Calculated properties

harmonic transition-state theory on r2SCAN+rVV10//rev-vdW-DF2 run on the reaction Ir(EtCp)(chd)* → Ir(cyclo[C(CHCH3)CHCHCHCH])(chd)* + H* on Ir(211) precovered with 1.6 (EtCp) per nm², 1.82 nm² cell, chd: 1,3-cyclohexadiene (remark: the same calculation in rev-vdW-DF2 missed its lab check on clean surfaces' barriers; an adsorbate's ring lies on the surface, and has nearly left its metal; may be too fast, as any rise to the separated fragments isn't counted) finished: log10(k_f/s⁻¹) at 200 °C = 4.7, log10(k_f/s⁻¹) at 300 °C = 6.1, log10(k_f/s⁻¹) at 400 °C = 7.1
harmonic transition-state theory on rev-vdW-DF2 run on CoH(PF3)4* dissociation to Co(PF3)4* and H* on the Co/Si-terminated CoSi(100) surface at a preadsorbed CH3 coverage of 5.1 nm⁻², periodic surface cell of 1.56 square nanometres (remark: this method missed its lab check on clean surfaces' barriers; it may split as it lands; the barrier may be too high, as the path starts above the reactants' lowest state; may be too fast, as any rise to the separated fragments isn't counted) finished: log10(k_f/s⁻¹) at 200 °C = 6.4, log10(k_f/s⁻¹) at 300 °C = 7.4, log10(k_f/s⁻¹) at 400 °C = 8.2
harmonic transition-state theory on optB88-vdW//rev-vdW-DF2 run on elementary step Hf(NH2)F2* → HfF2* + NH2* on HfN(100) with mixed Hf/N termination (remark: the same calculation in rev-vdW-DF2 missed its lab check on barriers) finished: log10(k_f/s⁻¹) at 200 °C = 1.4, log10(k_f/s⁻¹) at 300 °C = 3.4, log10(k_f/s⁻¹) at 400 °C = 4.7, log10 of the reverse rate constant in s⁻¹ at 300 °C, per site at unit coverages = 9.0
harmonic transition-state theory on optB88-vdW//rev-vdW-DF2 run on surface decomposition of SiHF2* to SiHF* + F* on the Si termination of Mo5Si3(110) (remark: the same calculation in rev-vdW-DF2 missed its lab check on barriers) finished: log10(k_f/s⁻¹) at 200 °C = 1.6, log10(k_f/s⁻¹) at 300 °C = 3.6, log10(k_f/s⁻¹) at 400 °C = 5.0, log10 of the reverse rate constant in s⁻¹ at 300 °C, per site at unit coverages = 8.5
harmonic transition-state theory on RPBE//rev-vdW-DF2 run on the reaction (CH3)2NNH2* → N(CH3)2* + NH2* on Rh(111) precovered with 7.9 NH per nm², 1.01 nm² cell (remark: the layer rearranges into a higher form than its reference, and a lower one may exist; may be too fast, as any rise to the separated fragments isn't counted) finished: log10(k_f/s⁻¹) at 200 °C = -14.0, log10(k_f/s⁻¹) at 300 °C = -9.7, log10(k_f/s⁻¹) at 400 °C = -6.6, common logarithm of the reaction probability per surface collision from the gas phase at 300 °C, layer blocking not included = -27.0
harmonic transition-state theory on optB88-vdW//rev-vdW-DF2 run on the reaction SiH3Cl* → SiH3* + Cl* on Si-terminated IrSi(011) (axes b < a < c) precovered with 19.1 Ir per nm², 1.57 nm² cell (remark: the same calculation in rev-vdW-DF2 missed its lab check on clean surfaces' barriers; it may split as it lands; the path may rise further; only an estimate, as no saddle converged; may be too fast, as any rise to the separated fragments isn't counted; a reactant or product has no intact minimum; further bonds break past the saddle) finished: log10(k_f/s⁻¹) at 200 °C = 9.8, log10(k_f/s⁻¹) at 300 °C = 10.1, log10(k_f/s⁻¹) at 400 °C = 10.3
harmonic transition-state theory on rev-vdW-DF2 run on SiHCl3* → SiHCl2* + Cl* on Ni/Si-terminated NiSi(111) with 1.3 iPr-amd per nm², 1.54 nm² cell, iPr-amd: N,N'-diisopropylacetamidinate (remark: this method missed its lab check on clean surfaces' barriers; a lower path, on which other bonds change too, may exist) finished: log10(k_f/s⁻¹) at 200 °C = 1.2, log10(k_f/s⁻¹) at 300 °C = 3.2, log10(k_f/s⁻¹) at 400 °C = 4.6, log10 of the reverse rate constant in s⁻¹ at 300 °C, per site at unit coverages = -7.6, common logarithm of the reaction probability per surface collision from the gas phase at 300 °C, layer blocking not included = -9.0
harmonic transition-state theory on optB88-vdW//rev-vdW-DF2 run on reaction Al(N(CH3)2)3* → Al(N(CH3)2)2* + N(CH3)2* on Al-terminated RuAl(100) precovered with 14.9 Al per nm², periodic surface cell of 1.61 square nanometres (remark: the same calculation in rev-vdW-DF2 missed its lab check on clean surfaces' barriers; the surface itself rearranges; the layer is metastable; may be too fast, as any rise to the separated fragments isn't counted) finished: log10(k_f/s⁻¹) at 200 °C = 3.2, log10(k_f/s⁻¹) at 300 °C = 5.0, log10(k_f/s⁻¹) at 400 °C = 6.3
harmonic transition-state theory on optB88-vdW//rev-vdW-DF2 run on reaction cyclo[C(CH3)CH2CH2CH2CH]* → cyclo[C(CH3)CH2CH2CHCH]* + H* on Al-terminated D023-ZrAl3(110) (remark: the same calculation in rev-vdW-DF2 missed its lab check on barriers) finished: log10(k_f/s⁻¹) at 200 °C = 2.5, log10(k_f/s⁻¹) at 300 °C = 4.3, log10(k_f/s⁻¹) at 400 °C = 5.6, log10 of the reverse rate constant in s⁻¹ at 300 °C, per site at unit coverages = 3.7, log10 of the reaction probability per gas-surface collision at 300 °C = -5.3
harmonic transition-state theory on r2SCAN+rVV10//rev-vdW-DF2 run on reaction Co(acac)3* → Co(acac)2* + acac* on Si-terminated CoSi2(111) precovered with 6.1 H per nm², 1.49 nm² cell, acac: acetylacetonate (remark: the same calculation in rev-vdW-DF2 missed its lab check on clean surfaces' barriers; DFT didn't follow the whole path; may be too fast, as any rise to the separated fragments isn't counted) finished: log10(k_f/s⁻¹) at 200 °C = 1.5, log10(k_f/s⁻¹) at 300 °C = 3.7, log10(k_f/s⁻¹) at 400 °C = 5.3, common logarithm of the reaction probability per surface collision from the gas phase at 300 °C, layer blocking not included = -9.0
harmonic transition-state theory on r2SCAN+rVV10//rev-vdW-DF2 run on HI(ads) + O(ads) → OH(ads) + I(ads) on Si/Ti-terminated Ti5Si3(0001) (remark: the same calculation in rev-vdW-DF2 missed its lab check on barriers; run without spin, with rev-vdW-DF2's change with spin added; the program warned about an electronic state; an adsorbed atom has sunk below the surface; the barrier may be far too high, as the path may not begin at the reactant's lowest pose) finished: log10 of the forward reaction rate per site in s⁻¹ at unit coverages and 200 °C = 5.8, log10 of the forward reaction rate per site in s⁻¹ at unit coverages and 300 °C = 7.1, log10 of the forward reaction rate per site in s⁻¹ at unit coverages and 400 °C = 8.0
harmonic transition-state theory on r2SCAN+rVV10//rev-vdW-DF2 run on reaction Ni(cyclo[C(CHCH3)CHCHCHCH])(EtCp)* → Ni(EtCp)* + cyclo[C(CHCH3)CHCHCHCH]* on Al-terminated NiAl(100) (remark: the same calculation in rev-vdW-DF2 missed its lab check on barriers; a bond is so stretched that an adsorbate may be little more than its pieces) finished: log10(k_f/s⁻¹) at 200 °C = 4.1, log10(k_f/s⁻¹) at 300 °C = 5.5, log10(k_f/s⁻¹) at 400 °C = 6.4
harmonic transition-state theory on RPBE//rev-vdW-DF2 run on reaction Mo(CH2CHCH2)Cp(CO)2* + O* → Mo(cyclo[CCHCHCHCH])(CH2CHCH2)(CO)2* + OH* on Mo(111) finished: log10 of the forward reaction rate per site in s⁻¹ at unit coverages and 200 °C = 7.2, log10 of the forward reaction rate per site in s⁻¹ at unit coverages and 300 °C = 8.2, log10 of the forward reaction rate per site in s⁻¹ at unit coverages and 400 °C = 8.9, log10 of the reverse rate constant in s⁻¹ at 300 °C, per site at unit coverages = 8.7
harmonic transition-state theory on optB88-vdW//rev-vdW-DF2 run on the reaction Ti(CH3)Cl3* → TiCl3* + CH3* on Si-terminated C54-TiSi2(111) precovered with 8.8 CH3 per nm², 1.36 nm² cell (remark: the same calculation in rev-vdW-DF2 missed its lab check on clean surfaces' barriers; the surface itself rearranges; an adsorbed state may be short-lived; it may split as it lands; the layer rearranges into a higher form than its reference, and a lower one may exist; may include a further rebuilding of the surface; only an estimate, as no saddle converged; may be too fast, as any rise to the separated fragments isn't counted) finished: log10(k_f/s⁻¹) at 200 °C = -15.1, log10(k_f/s⁻¹) at 300 °C = -10.6, log10(k_f/s⁻¹) at 400 °C = -7.4
harmonic transition-state theory on rev-vdW-DF2 run on dissociation of adsorbed H2 into 2 adsorbed H on Ru(10-15) precovered with 1.8 2,4-dimethylpentadienyl per nm², 1.69 nm² cell, dmpd: 2,4-dimethylpentadienyl (remark: this method missed its lab check on clean surfaces' barriers; an adsorbed state may be short-lived; it may split as it lands) finished: log10(k_f/s⁻¹) at 200 °C = 13.0, log10(k_f/s⁻¹) at 300 °C = 13.1, log10(k_f/s⁻¹) at 400 °C = 13.0
harmonic transition-state theory on RPBE//rev-vdW-DF2 run on adsorbed Al(CH3)2ClI → adsorbed Al(CH3)2Cl + adsorbed I on θ-CuAl2(101) with Al/Cu termination finished: log10(k_f/s⁻¹) at 200 °C = 10.3, log10(k_f/s⁻¹) at 300 °C = 10.8, log10(k_f/s⁻¹) at 400 °C = 11.1, log10 of the reverse rate constant in s⁻¹ at 300 °C, per site at unit coverages = 7.1
harmonic transition-state theory on optB88-vdW//rev-vdW-DF2 run on the reaction CH3C(O)CHC(CH2)O* → CH3CCHC(CH2)O* + O* on Al-terminated Ni2Al3(10-11) (remark: the same calculation in rev-vdW-DF2 missed its lab check on barriers) finished: log10(k_f/s⁻¹) at 200 °C = 9.1, log10(k_f/s⁻¹) at 300 °C = 9.9, log10(k_f/s⁻¹) at 400 °C = 10.5, log10 of the reverse rate constant in s⁻¹ at 300 °C, per site at unit coverages = 2.1
harmonic transition-state theory on r2SCAN+rVV10//rev-vdW-DF2 run on the reaction Si2H6* → 2 SiH3* on Si-terminated tetragonal WSi2(112) precovered with 9.6 CO per nm², 1.24 nm² cell (remark: the same calculation in rev-vdW-DF2 missed its lab check on clean surfaces' barriers; the surface itself rearranges; the layer rearranges into a lower form than its reference; an adsorbed state may be short-lived; the layer has a lower arrangement that the search missed; the saddle has no imaginary mode on a rigid slab; counts from the reactant's rearranged layer; the top may be too high, as its layer is in a higher form than the reactant's; the search may have missed a lower arrangement of the layer; may include a further rebuilding of the surface; the layer is metastable; DFT didn't follow the whole path) finished: log10(k_f/s⁻¹) at 200 °C = -9.1, log10(k_f/s⁻¹) at 300 °C = -5.7, log10(k_f/s⁻¹) at 400 °C = -3.2
harmonic transition-state theory on r2SCAN+rVV10//rev-vdW-DF2 run on reaction SiH3CH3* → SiH2CH3* + H* on Si-terminated MnP-type RhSi(011) (axes b < a < c) precovered with 4.4 PF3 per nm², periodic surface cell of 1.58 square nanometres (remark: the same calculation in rev-vdW-DF2 missed its lab check on clean surfaces' barriers) finished: log10(k_f/s⁻¹) at 200 °C = 11.6, log10(k_f/s⁻¹) at 300 °C = 11.5, log10(k_f/s⁻¹) at 400 °C = 11.3, log10 of the reverse rate constant in s⁻¹ at 300 °C, per site at unit coverages = 6.7
harmonic transition-state theory on RPBE//rev-vdW-DF2 run on MoOCl4* → MoOCl3* + Cl* on the Si-terminated tetragonal MoSi2(112) surface with 3.2 N(CH3)2/nm² preadsorbed, periodic surface cell of 1.24 square nanometres (remark: the barrier may be too high, as the path starts above the reactants' lowest state; the surface itself rearranges; may be too fast, as any rise to the separated fragments isn't counted) finished: log10(k_f/s⁻¹) at 200 °C = 5.1, log10(k_f/s⁻¹) at 300 °C = 6.2, log10(k_f/s⁻¹) at 400 °C = 7.0, common logarithm of the reaction probability per surface collision from the gas phase at 300 °C, layer blocking not included = -9.3
harmonic transition-state theory on rev-vdW-DF2 run on the reaction WF6* + Al* → WF5* + AlF* on W(110) (remark: this method missed its lab check on barriers; an adsorbed state has a lower form, perhaps behind a barrier; the saddle is only one stage's, and another may be higher; DFT didn't follow the whole path) finished: log10 of the forward reaction rate per site in s⁻¹ at unit coverages and 200 °C = 10.1, log10 of the forward reaction rate per site in s⁻¹ at unit coverages and 300 °C = 10.5, log10 of the forward reaction rate per site in s⁻¹ at unit coverages and 400 °C = 10.8
harmonic transition-state theory on optB88-vdW//rev-vdW-DF2 run on reaction Hf(CH3O)(MeCp)2(CH3)* + H* → Hf(CH3O)(MeCp)(CH3)* + MeCpH* on Si-terminated HfSi(210) (axes b < c < a), MeCpH: 1-methylcyclopentadiene (remark: the same calculation in rev-vdW-DF2 missed its lab check on barriers; the path may rise further; only an estimate, as no saddle converged) finished: log10 of the forward reaction rate per site in s⁻¹ at unit coverages and 200 °C = -2.7, log10 of the forward reaction rate per site in s⁻¹ at unit coverages and 300 °C = 0.2, log10 of the forward reaction rate per site in s⁻¹ at unit coverages and 400 °C = 2.2, log10 of the reverse rate constant in s⁻¹ at 300 °C, per site at unit coverages = -4.4
harmonic transition-state theory on rev-vdW-DF2 run on the reaction CHNC* → CH* + CN* on Pt(111) (remark: this method missed its lab check on barriers) finished: log10(k_f/s⁻¹) at 200 °C = 3.8, log10(k_f/s⁻¹) at 300 °C = 5.5, log10(k_f/s⁻¹) at 400 °C = 6.7, log10 of the reverse rate constant in s⁻¹ at 300 °C, per site at unit coverages = 0.9
harmonic transition-state theory on r2SCAN+rVV10//rev-vdW-DF2 run on reaction TaCp(CO)4* → Ta(cyclo[CCHCHCHCH])(CO)4* + H* on N-terminated ε-TaN(10-11) (remark: the same calculation in rev-vdW-DF2 missed its lab check on barriers; a lower path, on which other bonds change too, may exist) finished: log10(k_f/s⁻¹) at 200 °C = 6.3, log10(k_f/s⁻¹) at 300 °C = 7.6, log10(k_f/s⁻¹) at 400 °C = 8.5, log10 of the reaction probability per gas-surface collision at 300 °C = 0.0
harmonic transition-state theory on optB88-vdW//rev-vdW-DF2 run on reaction TiBr4* → TiBr3* + Br* on Al-terminated γ-TiAl(110) precovered with 3.7 CH3CH(CH2)CH3 per nm², periodic surface cell of 1.37 square nanometres (remark: the same calculation in rev-vdW-DF2 missed its lab check on clean surfaces' barriers; the surface itself rearranges; the program warned about an electronic state; an adsorbed state may be short-lived; the layer rearranges into a higher form than its reference, and a lower one may exist; may include a further rebuilding of the surface; getting through the layer probably has a higher barrier; no saddle, as the path falls straight to the products; may be too fast, as any rise to the separated fragments isn't counted) finished: log10(k_f/s⁻¹) at 200 °C = 10.9, log10(k_f/s⁻¹) at 300 °C = 10.9, log10(k_f/s⁻¹) at 400 °C = 11.0
harmonic transition-state theory on optB88-vdW//rev-vdW-DF2 run on loss of the CH3CH(CH2)CH3 ligand from adsorbed Al(CH3CH(CH2)CH3)(Cp) to form surface-bound Al(Cp) and CH3CH(CH2)CH3 species on Al/Rh-terminated RhAl(110) (remark: the same calculation in rev-vdW-DF2 missed its lab check on barriers; an adsorbate's ring lies on the surface, and has nearly left its metal) finished: log10(k_f/s⁻¹) at 200 °C = 4.7, log10(k_f/s⁻¹) at 300 °C = 6.4, log10(k_f/s⁻¹) at 400 °C = 7.5
harmonic transition-state theory on r2SCAN+rVV10//rev-vdW-DF2 run on reaction Al(acac)I* → Al(acac)* + I* on Al/Cu-terminated η2-CuAl(001) (axes b < c < a), acac: acetylacetonate (remark: the same calculation in rev-vdW-DF2 missed its lab check on barriers) finished: log10(k_f/s⁻¹) at 200 °C = 6.4, log10(k_f/s⁻¹) at 300 °C = 7.4, log10(k_f/s⁻¹) at 400 °C = 8.2, log10 of the reverse rate constant in s⁻¹ at 300 °C, per site at unit coverages = 12.1
harmonic transition-state theory on r2SCAN+rVV10//rev-vdW-DF2 run on reaction ScCp2Cl* → ScCpCl* + (Cp)* on Al/Sc-terminated Al3Sc(111) precovered with 10.3 Sc per nm², periodic surface cell of 2.03 square nanometres (remark: the same calculation in rev-vdW-DF2 missed its lab check on clean surfaces' barriers; the program warned about an electronic state; an adsorbed state may be short-lived; it may split as it lands; may include the slab's own magnetism; DFT didn't follow the whole path; may be too fast, as any rise to the separated fragments isn't counted) finished: log10(k_f/s⁻¹) at 200 °C = 9.2, log10(k_f/s⁻¹) at 300 °C = 9.9, log10(k_f/s⁻¹) at 400 °C = 10.4
harmonic transition-state theory on RPBE//rev-vdW-DF2 run on surface step SiH3N(C(CH3)(NCH3))(CH3)* → SiH2N(C(CH3)(NCH3))(CH3)* + H* on the Sc/Si-terminated ScSi(010) surface (axes c < a < b) (remark: it probably has a faster way to split) finished: log10(k_f/s⁻¹) at 200 °C = 10.6, log10(k_f/s⁻¹) at 300 °C = 11.1, log10(k_f/s⁻¹) at 400 °C = 11.5, log10 of the reverse rate constant in s⁻¹ at 300 °C, per site at unit coverages = 7.5, log10 of the reaction probability per gas-surface collision at 300 °C = -1.4
harmonic transition-state theory on optB88-vdW//rev-vdW-DF2 run on reaction SiH4* → SiH3* + H* on Ru/Si-terminated CsCl-type RuSi(110) precovered with 13.4 O per nm², periodic surface cell of 0.97 square nanometres (remark: the same calculation in rev-vdW-DF2 missed its lab check on clean surfaces' barriers; the surface itself rearranges; the layer rearranges into a lower form than its reference; it may split as it lands; the layer has a lower arrangement that the search missed; counts from the reactant's rearranged layer; the top may be too high, as its layer is in a higher form than the reactant's; may include a further rebuilding of the surface; DFT didn't follow the whole path; an earlier saddle may be higher) finished: log10(k_f/s⁻¹) at 200 °C = 3.7, log10(k_f/s⁻¹) at 300 °C = 4.9, log10(k_f/s⁻¹) at 400 °C = 5.7
harmonic transition-state theory on rev-vdW-DF2 run on SiBrCl2(ads) → SiBrCl(ads) + Cl(ads) on clean Si-terminated ZrSi2(021), axes c < a < b (remark: this method missed its lab check on barriers; the barrier may be too low, as DFT didn't follow the whole path) finished: log10(k_f/s⁻¹) at 200 °C = 10.2, log10(k_f/s⁻¹) at 300 °C = 10.6, log10(k_f/s⁻¹) at 400 °C = 10.9, log10 of the reverse rate constant in s⁻¹ at 300 °C, per site at unit coverages = 4.5
harmonic transition-state theory on optB88-vdW//rev-vdW-DF2 run on CO dissociation to C* + O* on Al/Co-terminated CoAl(110) at 6.6 CO nm⁻² precoverage, periodic surface cell of 0.91 square nanometres (remark: the same calculation in rev-vdW-DF2 missed its lab check on clean surfaces' barriers; the layer rearranges into a higher form than its reference, and a lower one may exist) finished: log10(k_f/s⁻¹) at 200 °C = -6.3, log10(k_f/s⁻¹) at 300 °C = -3.1, log10(k_f/s⁻¹) at 400 °C = -0.9, log10 of the reverse rate constant in s⁻¹ at 300 °C, per site at unit coverages = -3.5